Computed values

r²SCAN+rVV10 shifted to the HSE06 gap gives ZrTl2I2Cl4 (C2/m, No. 12) a zero-frequency electronic refractive index of 2.17, an optical dielectric constant of 4.71, a n(589 nm) of 2.29, an optical anisotropy Δn in the long-wavelength limit of 0.034, a double refraction for 589 nm light of 0.047 and an Abbe number V_d of 13.

r2SCAN gives Mn9NbTa2 (P1, No. 1) a magnetic polarization J of 0.29 T and a spin polarization ratio at the Fermi level of 16 %.